{"formula": "reduced-density amorphous InGaZnO4 (ρ = 4.75 g cm⁻³)", "case": "O atom (bonded to 2 In and 1 Ga at 1.85 to 2.16 Å), quenched sample no. 4, free of defects", "xc": "HSE06 on r2SCAN geometries", "remark": "such values missed their lab check; a learned potential made the glass", "¹⁷O C_Q [MHz]": 5.01}